DFT results

Th(SO4)2 [I-4m2, No. 119] was studied in r2SCAN+rVV10, where its enthalpy of formation equals -2.26 eV per atom. Measurements on Th(SO4)2 (phase not stated) find a formation enthalpy of -606.1 kcal/mol (single crystal, 298 K, assessed value, from decomposition pressures and drop calorimetry).
Within DFT-HSE06, CaFe11O16 [P-4m2] is found to have an enthalpy of formation of -1.81 eV per atom.
Within DFT-r2SCAN, SrIrBe [P6_3/mmc, No. 194] is found to have an enthalpy of formation of -0.29 eV per atom.
YAgSn2Se4 [Cmmm] was studied in r2SCAN+rVV10, where its enthalpy of formation equals -0.91 eV per atom.
boron(III) fluoride (BF3) [P3_121, No. 152] was studied in r2SCAN+D4, where its enthalpy of formation equals -3.01 eV per atom.
Within DFT-r2SCAN, Sr2Be3O5 [P321, No. 150] is found to have an enthalpy of formation of -2.97 eV per atom.
Ac2Cu2O5 [Pbam] was studied in DFT-r2SCAN, where its enthalpy of formation equals -2.39 eV per atom.
Within r2SCAN+rVV10, ZnMn3Te4 [I-42m] is found to have an enthalpy of formation of -0.51 eV per atom.
Nd13Rh4Sb9Te4 [R3, No. 146] (without spin polarization) was studied in DFT-r2SCAN, where its enthalpy of formation equals -1.37 eV per atom.
Within DFT-r2SCAN, Zr2Fe3Si [R-3m] is found to have an enthalpy of formation of -0.44 eV per atom.
Within DFT-PBE, Sc5Rh [Cmcm] is found to have an enthalpy of formation of -0.31 eV per atom.
NaVTeO6 [Ima2] was studied in DFT-r2SCAN, where its enthalpy of formation equals -1.78 eV per atom.